Calculations on ordered Hg0.25Zn0.5Cd0.25S0.25Se0.75 (Cm) (biaxially strained by +0.75% in the (001) plane) with r2SCAN (remark: without LO-TO splitting) yield a highest phonon wavenumber at q = 0 (without LO–TO splitting) of 267 cm^-1.

With PBEsol, we obtain for V2CN (Amm2) (remark: without LO-TO splitting) a highest phonon wavenumber at q = 0 (without LO–TO splitting) of 758 cm^-1.

With HSE06, we obtain for HfZrMoRh intermetallic (P4mm) (remark: doubtful: differences from other cells or methods may come from unequal k-meshes, smearings or other settings; without LO-TO splitting) a highest phonon wavenumber at q = 0 (without LO–TO splitting) of 219 cm^-1.

With PBEsol, we obtain for HfSnTe4 (hafnium tin telluride) (I-4) (remark: without LO-TO splitting) a highest phonon wavenumber at q = 0 (without LO–TO splitting) of 190 cm^-1.

Calculations on beta-ZrSi (Cmcm) with r2SCAN (remark: without LO-TO splitting) yield a highest phonon wavenumber at q = 0 (without LO–TO splitting) of 399 cm^-1.

Calculations on ordered MgS0.5Se0.5 (I-42d) with r2SCAN (remark: without LO-TO splitting) yield a highest phonon wavenumber at q = 0 (without LO–TO splitting) of 335 cm^-1.

With PET-OMAD-S (machine-learned potential), we obtain for TaTiGe2Si2 (C2) (remark: without LO-TO splitting) a highest phonon wavenumber at q = 0 (without LO–TO splitting) of 367 cm^-1.

Calculations on BaHfSb2 (barium hafnium antimonide) (R-3m) (constrained to the BaHfAs2 lattice) with r2SCAN (remark: without LO-TO splitting) yield a highest phonon wavenumber at q = 0 (without LO–TO splitting) of 188 cm^-1.